[DFT (PBEsol)] Ni2Cu3Al2 [R3m], -3% biaxial strain in the (0001) plane: atomic volume = 11.4 Å³ per atom
[PW91] HFeO2 [C2/c]: maximum site-projected spin moment = 3.561 μ_B [lab value: HFeO2 (α (goethite), Pnma): ordered moment 4 μB (for Fe)]